First-principles data

GaN(0001) with 0.75 ML F (relative to top-layer Ga) and 3.8 HF nm⁻² adsorbed, simulation cell with a 1.05 nm² cross-section parallel to the surface / HSE06//r2SCAN+rVV10 (remark: a rebuilt layer, which a real surface needn't reach; the polar slab has an unscreened field) / valence band edge of the top half of the slab, referenced to the vacuum level: -8.25 eV / conduction band minimum of the slab's upper half relative to vacuum: -4.13 eV